Computed values

formula, space group, system, theory, remark, result
LaSc2Ga4(100) surface, No. 71, thickness t = 10.2 Å, r2SCAN meta-GGA, -, average nearest-neighbor distance ⟨dNN⟩ 2.683 Å; geometric slab thickness excluding atomic radii 8.314 Å; shortest interatomic distance 2.435 Å
NaAuI3(100) surface, No. 12, thickness t = 11.0 Å, WC, -, IP 5.69 eV
Zr4TiZn, No. 123, -, DFT (PBEsol), -, enthalpy of formation -0.06 eV/atom
TiAu2Al, No. 225, "Cu-on-Au substitution, substitution level 1/16", r2SCAN meta-GGA, -, DOS within ~0.4 eV of EF 0.530 states/eV per atom
Ta3NbW4, I4mm, -, r2SCAN meta-GGA, -, enthalpy of formation -0.07 eV/atom
K2OsO2Cl4, I4/mmm, "(101) surface, 10.8 Å film", DFT-LDA, doubtful: it includes the strain energy of another functional's geometry, specific surface energy 0.14 J/m^2
Cd2Zn2S3Se, No. 3, "neutral vacant Zn site (next to 4 S), 32-atom supercell, elemental reference states", r2SCAN meta-GGA, doubtful, E_f 4.32 eV
In6Al2P7Sb, No. 160, "neutral Sb antisite on the In site (site 4 of 6), 48-atom simulation cell", SCAN+rVV10, -, calculated widest DOS gap near the Fermi level EF 0.335 eV; calculated gap between the highest occupied and lowest unoccupied levels 0.335 eV
Rh2Pd(0001) surface, No. 164, thickness t = 19.8 Å, HISS+SOC, doubtful: it includes the strain energy of another functional's geometry, specific surface energy 2.46 J/m^2
MnCN2, No. 166, -, PBEsol+U, -, highest spin moment of any atom 4.592 μ_B
Li, -, "film with its surfaces parallel to the (0001) planes, thickness ≈ 15 Å, Mn substituted for the outermost Li", LDA (VWN), -, magnetic moment per atom 1.39 μB/atom
GaAl3AsSb3, No. 156, "neutral vacant Sb site (site 3 of 3), 32-atom supercell, elemental reference states", optB86b-vdW, doubtful: it includes the strain energy of another functional's geometry, E_f 2.93 eV
CaPtSiGe2(100) surface, No. 107, thickness t = 8.7 Å, r2SCAN meta-GGA, -, calculated electronic band gap 0.00 eV
Nb2CrMn(110) surface, No. 225, thickness t = 6.5 Å, MGGAC, -, DOS within ~0.2 eV of EF 0.741 states/eV per atom; spin polarisation of the electronic states near the Fermi level -36.57 %; highest spin moment of any atom 3.191 μ_B
YIrGe, No. 62, -, PET-MAD-S 1.6 (machine-learned potential), -, enthalpy of formation -1.03 eV/atom
TaFe4Al3(110) surface, No. 123, thickness t = 8.3 Å, r2SCAN meta-GGA, -, specific surface energy 1.72 J/m^2
NbO2(001) surface, No. 14, thickness t = 7.6 Å, vdW-DF-cx, doubtful: it includes the strain energy of another functional's geometry, specific surface energy 1.49 J/m^2
Mg2LaPd, No. 63, -, r2SCAN meta-GGA, -, DOS within ~0.2 eV of EF 0.543 states/eV per atom
Cs4KH5, R-3m, "(11-20) surface, 6.5 Å film", N12-SX, -, calculated Eg^dir 2.518 eV
TlOCl, No. 59, -, HSE06+D3, -, volume 21.3 A^3/atom
AgSnBi, No. 216, "neutral Sn antisite on the Ag site, 24-atom supercell, elemental reference states", PET-MAD-S 1.6 (machine-learned potential), -, E_f 0.55 eV
ScOI, -, "F substituting for O (site 2 of 2) in a sheet, 1 in 8", HSE06 hybrid DFT, doubtful, total magnetization of the cell 0.000 μ_B; highest spin moment of any atom 0.000 μ_B
LaAuS2, No. 57, "neutral native S interstitial, 32-atom simulation cell", r2SCAN meta-GGA, -, maximum host-atom displacement 1.046 Å
YSc6GaN8, No. 25, "neutral vacant Sc site (site 2 of 6), 32-atom simulation cell", r2SCAN meta-GGA, -, average nearest-neighbor outward relaxation at the defect site 0.140 Å; maximum host-atom displacement 0.202 Å
CrIr3(111) surface, No. 221, thickness t = 6.5 Å, HSE06 hybrid DFT, doubtful, vacuum work function 4.99 eV
Cu2OCl2, Fddd, "S substituting for Cl, 25% S", r2SCAN meta-GGA, -, c lattice constant 9.830 Å; mean dopant-site bond length (CN = 2) 2.158 Å; change in cell volume per atom 1.317 %
CaPbMoO5, No. 44, -, DFT-LDA, doubtful: it includes the strain energy of another functional's geometry, Pb2MoO5–Ca2MoO5 mixing energy (I4mm endmembers as reference) -4.691 meV per atom
Ti3WAl2C2, No. 156, "Mo-on-Ti substitution (site 2 of 3), substitution level 1/12", r2SCAN meta-GGA, -, ΔE_sub 0.95 eV
Sr6Pt2Au, P-31m, "(11-20) surface, 3.7 Å film", r2SCAN+SOC, -, DOS within ~0.2 eV of EF 0.629 states/eV per atom
Zr2Ta3Ge4, No. 14, -, r2SCAN+SOC, doubtful: it includes the strain energy of another functional's geometry, enthalpy of formation -0.68 eV/atom
La2PdCu3Sn4, C222, "Bi substituting for Sn (site 2 of 3), 1 in 12", HSE03, -, DOS within ~0.4 eV of EF 0.364 states/eV per atom
In4Al4PAs7, No. 160, "neutral vacant In site (site 1 of 4), 48-atom simulation cell", HSE06 hybrid DFT, "doubtful: a hybrid seldom loses a moment, so this one has probably kept a false state from its start", calculated gap between the highest occupied and lowest unoccupied levels 0.000 eV; total magnetization of the cell 0.000 μ_B; highest spin moment of any atom 0.426 μ_B